K<sub>2</sub>MgSnTe<sub>4</sub> [I-42m]; vdW-DF2; calculated E<sub>g</sub> (direct) 0.699 eV
NbPtGa [F-43m]; SCAN; calculated E<sub>g</sub> (direct) 0.864 eV
KTl2InBr4 [P2/m]; DFT (LDA); calculated E<sub>g</sub> (direct) 1.753 eV
zincblende AlAs, uniaxial [110] strain of -3%; optB88-vdW; calculated E<sub>g</sub> (direct) 1.681 eV; vs experimental value: unstrained AlAs (zinc blende, F-43m): smallest direct gap 3.03 eV (300 K)
BaZnOSe [P6<sub>3</sub>mc]; r2SCAN+D3(BJ); calculated E<sub>g</sub> (direct) 2.580 eV
tetragonal BaMoO<sub>4</sub>, ε<sub>biax</sub> = -1.5% in the (001) plane; revTPSS; calculated E<sub>g</sub> (direct) 4.281 eV; vs experimental value: unstrained BaMoO4 (scheelite, I41/a): optical gap 4.5 eV (powder, ball-milled 5 h at 500 rpm, crystallite size 24 nm, UV-Vis absorption)
LaCuSnS<sub>3</sub> [P2<sub>1</sub>/m], ε<sub>biax</sub> = +2% in the (001) plane, all other strains zero; AM05; calculated E<sub>g</sub> (direct) 1.562 eV
SnS<sub>2</sub> [Fd-3m]; RS-DDH; calculated E<sub>g</sub> (direct) 2.432 eV; vs experimental value: SnS2 (CdI2 type (C6), P-3m1): smallest direct gap 2.88 eV (direct transition, optical absorption)
InGa<sub>3</sub>AlAs<sub>2</sub>Sb<sub>3</sub> [Cm], under an applied pressure of 6 GPa; WC; calculated E<sub>g</sub> (direct) 0.620 eV
LiCd<sub>2</sub>GaS<sub>4</sub> [I-42m], ε<sub>biax</sub> = +1.5% in the (001) plane; DFT-PBEsol; calculated E<sub>g</sub> (direct) 1.979 eV
GaAl<sub>4</sub>PAs<sub>4</sub> [Imm2], under an applied pressure of 6 GPa; DD-RSH-CAM; calculated E<sub>g</sub> (direct) 2.336 eV
Cs2RbMg3H9 [R-3m], -3% uniaxial strain along [11-20]; SG4; calculated E<sub>g</sub> (direct) 3.330 eV